r²SCAN+rVV10 gives a gain peak (mostly the C-H stretch of CH3 bonded to N) in the infrared difference spectrum (after less before, reacting groups only, field normal to the surface, 20 cm-1 line width) of the step Hf(NMe2)4 → Hf(NMe2)3* + NMe2* on clean Ir(111) surface (computational cell 1.0 nm² in area) (remark: not checked against measurements; the product may have lower forms) a gain in integrated IR intensity per cell, taken as that of one line of matching height of 75 km/mol.
RPBE//rev-vdW-DF2 predicts that the reaction Ti(CH3CH(CH3)O)* → TiO* + CH3CHCH3* on N/Ti-terminated TiN(100) has an energy barrier for the surface reaction from the adsorbed initial state of 0.89 eV.
PBE0-D3(BJ) on r²SCAN+rVV10 geometries predicts that the reaction Si-Si + HCl → Si-Cl + H-Si of one molecule with one Si-Si bond in hydrogenated amorphous silicon, with 10% H (modelled as H12Si108) (at one 2.41 Å bond picked as typical, with the attacked Si bonded to 4 Si, and the leaving Si to 4 Si at angles of 90°, 107° and 118° to the bond) (remark: barely checked against measurements; a learned potential made the glass; other bonds change too; some cells of the glass have a lower form; probably about 0.2 eV too low, to judge by coupled cluster on molecules; the highest of 2 saddles) has an energy of the activated complex relative to the free gas and the bare glass of 0.49 eV.
rev-vdW-DF2 predicts that RhCl(PF3)2_ads + Al(CH3)2_ads → Al(CH3)2Cl_ads + Rh(PF3)2_ads over Rh(100) (remark: this method missed its lab check; a bond is so stretched that an adsorbate may be little more than its pieces) has an activation barrier with respect to the separately adsorbed reactants of 0.25 eV.